DFT results

Task: estimate the DFT-r2SCAN result for Lu2NbO6H (space group P-1, #2) (no spin).
Answer: average volume per atom 11.8 Å^3/atom